Calculated properties

LDA predicts that NaAg2TlCl6 [R3] (remark: doubtful) has a harmonic average of the effective mass of holes over crystal directions of 1.532 m_0.